With PBEsol, we obtain for zinc cluster (n = 2) on a bare InP(110) substrate (most stable cluster geometry obtained, surface reaction not included) (remark: the same calculation in r2SCAN+rVV10 missed its lab check) an energy per atom relative to the bulk metal of 0.62 eV and a binding energy per atom against free atoms (positive if bound) of 0.97 eV. With rev-vdW-DF2, we obtain for a 6-atom Mg cluster on bare β-Si3N4(0001) (lowest form found, unreacted with the surface) (remark: the same calculation in r2SCAN+rVV10 missed its lab check; the surface is metastable, as it has a lower form; the flat form isn't level) an energy per atom relative to the bulk metal of -1.34 eV, a binding energy per atom against free atoms (positive if bound) of 2.71 eV, an energy to split into adsorbed clusters of 4 and 2 atoms of -1.47 eV and an energy to split into adsorbed clusters of 3 and 3 atoms of -1.30 eV. Calculations on zinc cluster (n = 2) on a bare TiN(100) substrate (most stable cluster geometry obtained, surface reaction not included) with RPBE (remark: the same calculation in r2SCAN+rVV10 missed its lab check) yield an energy per atom relative to the bulk metal of 0.69 eV and a binding energy per atom against free atoms (positive if bound) of 0.05 eV. Calculations on a 2-atom W cluster on bare IrO2(110) (lowest form found, unreacted with the surface) with RPBE (remark: the same calculation in r2SCAN+rVV10 missed its lab check; the thin slab distorts) yield an energy per atom relative to the bulk metal of 1.26 eV and a binding energy per atom against free atoms (positive if bound) of 6.40 eV.